orthorhombic NaLaHf2S6 [Amm2] was studied in GGA-PBE, where its heat of formation equals -1.54 eV/atom.